crystal  system  method  remark  result
a free-standing (010) film of 6 cation layers cut from polar orthorhombic (Pca21) ZrO2  polar axis c, 2×1 cell, bare, doped with 2 Y for Zr and 1 O vacancy per 54 Å² cell, dopants in the middle layers  one-shot HSE06 on r2SCAN+rVV10 orbitals and geometries  not checked against measurements; the doped film is only metastable; the k-mesh can miss a band edge  ionisation energy on the higher-vacuum-level side 8.77 eV; lower of the two faces' vacuum levels minus the valence band edge energy 8.64 eV; electron affinity χ on the side with the higher vacuum level 3.98 eV; electron affinity of the surface with the lower vacuum level 3.85 eV; calculated bandgap energy (counting any surface states) 4.79 eV
a free-standing (001) film of 6 cation layers cut from polar orthorhombic (Pca21) Hf0.5Zr0.5O2  polar axis c, Hf and Zr in alternate planes, 1×2 cell, with 2 × (OH⁻ added on the positive face and H⁺ added on the negative face), doped with 1 N for O and 1 F for O per 53 Å² cell, dopants in the outermost cation layer at the polarization's negative face  r2SCAN+rVV10  not checked against measurements; sensitive to the arrangement of H; the k-mesh can miss a band edge  ionization energy (IE) of the surface toward which the polarization points 6.88 eV; E_vac − E_VBM at the negative polar surface 6.76 eV; E_ea (positively polarised face) 2.67 eV; electron affinity (EA) on the face with negative polarisation charge 2.55 eV; calculated bandgap energy (counting any surface states) 4.21 eV
isolated slab with 6 metal-atom layers built from bulk P42/nmc ZrO2 in the (101) orientation  indexed on a 3.6 × 3.6 × 5.2 Å cell, bare, doped with 2 In for Zr and 1 O vacancy per 45 Å² cell, dopants in the outermost cation layer  r2SCAN+rVV10  not checked against measurements; the k-mesh can miss a band edge  E_vac − E_VBM at the surface closest to the dopants 6.91 eV; ionisation potential of the surface furthest from the dopants 7.00 eV; depth of the conduction band minimum below the vacuum level of the face near the dopants 3.02 eV; EA (far face) 3.11 eV; calculated bandgap energy (counting any surface states) 3.89 eV
a free-standing (10-10) film of 6 cation layers cut from wurtzite (P63mc) GaN  2×1 cell, bare, doped with 1 In for Ga per 33 Å² cell, dopants in the outermost cation layer  one-shot HSE06 on r2SCAN+rVV10 orbitals and geometries  not checked against measurements; the k-mesh can miss a band edge  E_vac − E_VBM at the surface closest to the dopants 5.95 eV; ionisation potential of the surface furthest from the dopants 6.46 eV; depth of the conduction band minimum below the vacuum level of the face near the dopants 3.65 eV; EA (far face) 4.16 eV; calculated bandgap energy (counting any surface states) 2.30 eV
a free-standing (001) film of 6 cation layers cut from antipolar orthorhombic (Pbca) ZrO2  indexed on a 10.1 × 5.3 × 5.1 Å cell, bare, doped with 2 La for Zr and 1 O vacancy per 53 Å² cell, dopants in the outermost cation layer  r2SCAN+rVV10  not checked against measurements; the k-mesh can miss a band edge  E_vac − E_VBM at the surface closest to the dopants 5.73 eV; ionisation potential of the surface furthest from the dopants 6.98 eV; depth of the conduction band minimum below the vacuum level of the face near the dopants 2.13 eV; EA (far face) 3.38 eV; calculated bandgap energy (counting any surface states) 3.60 eV
unsupported 6-cation-layer ZrO2 (-111) slab cleaved from the monoclinic P21/c phase  bare, doped with 1 Ba for Zr and 1 O vacancy per 44 Å² cell, dopants in the middle layers  r2SCAN+rVV10  not checked against measurements; the k-mesh can miss a band edge  ionisation energy on the higher-vacuum-level side 6.87 eV; lower of the two faces' vacuum levels minus the valence band edge energy 6.62 eV; electron affinity χ on the side with the higher vacuum level 3.16 eV; electron affinity of the surface with the lower vacuum level 2.91 eV; calculated bandgap energy (counting any surface states) 3.71 eV
unsupported 6-cation-layer Hf0.5Zr0.5O2 (-111) slab cleaved from the monoclinic P21/c phase  Hf and Zr in alternate planes, with 2 H2O taken up on each face, doped with 2 Y for Hf and 1 O vacancy per 44 Å² cell, dopants in the middle layers  r2SCAN+rVV10  not checked against measurements; sensitive to the arrangement of H; the k-mesh can miss a band edge  ionisation potential at the surface with the higher vacuum level before doping 6.42 eV; ionisation potential at the surface with the lower vacuum level before doping 6.61 eV; χ, face with the higher vacuum level pre-doping 2.38 eV; E_A at the face with the lower vacuum level prior to doping 2.56 eV; calculated bandgap energy (counting any surface states) 4.05 eV
a free-standing (001) film of 6 cation layers cut from antipolar orthorhombic (Pbca) HfO2  indexed on a 10.0 × 5.2 × 5.0 Å cell, bare, doped with 1 Si for Hf per 52 Å² cell, dopants in the outermost cation layer  one-shot HSE06 on r2SCAN+rVV10 orbitals and geometries  not checked against measurements; the k-mesh can miss a band edge  E_vac − E_VBM at the surface closest to the dopants 6.50 eV; ionisation potential of the surface furthest from the dopants 7.84 eV; depth of the conduction band minimum below the vacuum level of the face near the dopants 1.48 eV; EA (far face) 2.82 eV; calculated bandgap energy (counting any surface states) 5.02 eV
a free-standing (101) film of 6 cation layers cut from tetragonal (P42/nmc) Hf0.5Zr0.5O2  indexed on a 3.6 × 3.6 × 5.2 Å cell, Hf and Zr in alternate planes, bare, doped with 1 Be for Hf and 1 O vacancy per 45 Å² cell, dopants in the second cation layer  r2SCAN+rVV10  not checked against measurements; the doped film is only metastable; the k-mesh can miss a band edge  E_vac − E_VBM at the surface closest to the dopants 6.26 eV; ionisation potential of the surface furthest from the dopants 7.15 eV; depth of the conduction band minimum below the vacuum level of the face near the dopants 1.92 eV; EA (far face) 2.81 eV; calculated bandgap energy (counting any surface states) 4.34 eV
a free-standing (-111) film of 6 cation layers cut from monoclinic (P21/c) HfO2  2×1 cell, bare, doped with 2 Y for Hf and 1 O vacancy per 87 Å² cell, dopants in the second cation layer  r2SCAN+rVV10  not checked against measurements; includes a move of the O vacancy to the surface; the k-mesh can miss a band edge  E_vac − E_VBM at the surface closest to the dopants 6.50 eV; ionisation potential of the surface furthest from the dopants 6.84 eV; depth of the conduction band minimum below the vacuum level of the face near the dopants 2.29 eV; EA (far face) 2.63 eV; calculated bandgap energy (counting any surface states) 4.22 eV
a free-standing (-111) film of 6 cation layers cut from monoclinic (P21/c) ZrO2  with 2 H2O taken up on each face, doped with 2 N for O and 1 O vacancy per 44 Å² cell, dopants in the outermost cation layer  r2SCAN+rVV10  not checked against measurements; sensitive to the arrangement of H; the k-mesh can miss a band edge  E_vac − E_VBM at the surface closest to the dopants 5.69 eV; ionisation potential of the surface furthest from the dopants 6.53 eV; depth of the conduction band minimum below the vacuum level of the face near the dopants 1.58 eV; EA (far face) 2.42 eV; calculated bandgap energy (counting any surface states) 4.11 eV
unsupported orthorhombic GeO2(110) film (α-PbO2 type, Pbcn, 8 cation layers)  indexed on a 4.3 × 5.3 × 4.8 Å cell, bare  one-shot HSE06 on r2SCAN+rVV10 orbitals and geometries  not checked against measurements; the k-mesh can miss a band edge  mean ionization potential (IP) of the top and bottom surfaces 8.87 eV; mean electron affinity of the two faces 5.22 eV; calculated bandgap energy (counting any surface states) 3.64 eV
substrate-free ZrO2 film with a thickness of 6 cation layers, cut parallel to the (001) plane of the polar Pca21 crystal  polar axis c, 1×2 cell, with 2 × (OH⁻ added on the positive face and H⁺ added on the negative face), doped with 1 Mg for Zr and 1 O vacancy per 53 Å² cell, dopants in the outermost cation layer at the polarization's negative face  one-shot HSE06 on r2SCAN+rVV10 orbitals and geometries  not checked against measurements; sensitive to the arrangement of H; the k-mesh can miss a band edge  ionization energy (IE) of the surface toward which the polarization points 7.22 eV; E_vac − E_VBM at the negative polar surface 7.35 eV; E_ea (positively polarised face) 2.23 eV; electron affinity (EA) on the face with negative polarisation charge 2.36 eV; calculated bandgap energy (counting any surface states) 4.99 eV
substrate-free HfO2 film with a thickness of 5 cation layers, cut parallel to the (111) plane of the polar Pca21 crystal  polar axis c, with 1 × (3 O replaced by 2 N) on each face per 45 Å² cell  one-shot HSE06 on r2SCAN+rVV10 orbitals and geometries  not checked against measurements; the k-mesh can miss a band edge  ionization energy (IE) of the surface toward which the polarization points 5.21 eV; E_ea (positively polarised face) 1.60 eV; electron affinity (EA) on the face with negative polarisation charge 3.09 eV; calculated bandgap energy (counting any surface states) 3.62 eV
6-cation-layer unsupported (101) slab of anatase TiO2 (space group I41/amd)  2×1 cell, bare, doped with 2 N for O and 1 O vacancy per 39 Å² cell, dopants in the second cation layer  r2SCAN+rVV10  not checked against measurements; the k-mesh can miss a band edge  E_vac − E_VBM at the surface closest to the dopants 7.18 eV; ionisation potential of the surface furthest from the dopants 7.25 eV; depth of the conduction band minimum below the vacuum level of the face near the dopants 4.95 eV; EA (far face) 5.02 eV; calculated bandgap energy (counting any surface states) 2.23 eV
6-cation-layer free-standing (001) slab of C2/m θ-Al2O3  indexed on a 11.8 × 2.9 × 5.6 Å cell, at -2% biaxial strain, bare  r2SCAN+rVV10  not checked against measurements; the k-mesh can miss a band edge  mean ionization potential (IP) of the top and bottom surfaces 8.73 eV; mean electron affinity of the two faces 4.72 eV; calculated bandgap energy (counting any surface states) 4.01 eV
substrate-free ZrO2 film with a thickness of 6 cation layers, cut parallel to the (010) plane of the polar Pca21 crystal  polar axis c, 2×1 cell, bare, doped with 1 Ge for Zr per 54 Å² cell, dopants in the middle layers  one-shot HSE06 on r2SCAN+rVV10 orbitals and geometries  not checked against measurements; the k-mesh can miss a band edge  ionisation energy on the higher-vacuum-level side 8.81 eV; lower of the two faces' vacuum levels minus the valence band edge energy 8.62 eV; electron affinity χ on the side with the higher vacuum level 3.87 eV; electron affinity of the surface with the lower vacuum level 3.68 eV; calculated bandgap energy (counting any surface states) 4.93 eV
unsupported 6-cation-layer HfO2 (001) slab cleaved from the monoclinic P21/c phase  2×1 cell, bare, doped with 1 Ta for Hf and 1 N for O per 53 Å² cell, dopants in the middle layers  one-shot HSE06 on r2SCAN+rVV10 orbitals and geometries  not checked against measurements; the k-mesh can miss a band edge  ionisation energy on the higher-vacuum-level side 8.11 eV; lower of the two faces' vacuum levels minus the valence band edge energy 7.88 eV; electron affinity χ on the side with the higher vacuum level 3.15 eV; electron affinity of the surface with the lower vacuum level 2.92 eV; calculated bandgap energy (counting any surface states) 4.97 eV
a free-standing (010) film of 6 cation layers cut from polar orthorhombic (Pca21) ZrO2  polar axis c, 2×1 cell, bare, doped with 1 Al for Zr and 1 interstitial H per 54 Å² cell, dopants in the second cation layer  one-shot HSE06 on r2SCAN+rVV10 orbitals and geometries  not checked against measurements; the k-mesh can miss a band edge  E_vac − E_VBM at the surface closest to the dopants 8.61 eV; ionisation potential of the surface furthest from the dopants 8.78 eV; depth of the conduction band minimum below the vacuum level of the face near the dopants 3.71 eV; EA (far face) 3.88 eV; calculated bandgap energy (counting any surface states) 4.89 eV
a free-standing (111) film of 6 cation layers cut from monoclinic (P21/c) HfO2  bare, doped with 1 Al for Hf and 1 interstitial H per 49 Å² cell, dopants in the second cation layer  r2SCAN+rVV10  not checked against measurements; the k-mesh can miss a band edge  E_vac − E_VBM at the surface closest to the dopants 7.16 eV; ionisation potential of the surface furthest from the dopants 7.18 eV; depth of the conduction band minimum below the vacuum level of the face near the dopants 2.56 eV; EA (far face) 2.57 eV; calculated bandgap energy (counting any surface states) 4.60 eV
substrate-free Hf0.5Zr0.5O2 film with a thickness of 6 cation layers, cut parallel to the (010) plane of the polar Pca21 crystal  polar axis c, Hf and Zr in alternate planes, 2×1 cell, bare, doped with 2 Gd for Hf and 1 O vacancy per 53 Å² cell, dopants in the outermost cation layer  r2SCAN+rVV10  not checked against measurements; the k-mesh can miss a band edge; 4f levels left out  E_vac − E_VBM at the surface closest to the dopants 6.30 eV; ionisation potential of the surface furthest from the dopants 8.08 eV; depth of the conduction band minimum below the vacuum level of the face near the dopants 2.49 eV; EA (far face) 4.27 eV; calculated bandgap energy (counting any surface states) 3.80 eV
6-cation-layer unsupported (101) slab of anatase TiO2 (space group I41/amd)  2×1 cell, bare, doped with 2 Ga for Ti and 1 O vacancy per 39 Å² cell, dopants in the outermost cation layer  one-shot HSE06 on r2SCAN+rVV10 orbitals and geometries  not checked against measurements; the k-mesh can miss a band edge  E_vac − E_VBM at the surface closest to the dopants 7.94 eV; ionisation potential of the surface furthest from the dopants 8.40 eV
a free-standing (10-11) film of 6 cation layers cut from hexagonal (P-3m1) La2O3  indexed on a 3.9 × 3.9 × 6.1 Å cell, 2×1 cell, with 3 H2O taken up on each face per 55 Å² cell  one-shot HSE06 on r2SCAN+rVV10 orbitals and geometries  this method missed its lab check; sensitive to the arrangement of H; the k-mesh can miss a band edge  bulk-referenced ionization potential (average of the two surfaces) 6.08 eV
unsupported 6-cation-layer Hf0.5Zr0.5O2 (-111) slab cleaved from the monoclinic P21/c phase  Hf and Zr in alternate planes, with 2 H2O taken up on each face, doped with 1 Ti for Hf per 44 Å² cell, dopants in the outermost cation layer at the face with the higher vacuum level before doping  r2SCAN+rVV10  not checked against measurements; sensitive to the arrangement of H; the k-mesh can miss a band edge  ionisation potential at the surface with the higher vacuum level before doping 6.66 eV; ionisation potential at the surface with the lower vacuum level before doping 6.51 eV; χ, face with the higher vacuum level pre-doping 3.19 eV; E_A at the face with the lower vacuum level prior to doping 3.03 eV; calculated bandgap energy (counting any surface states) 3.47 eV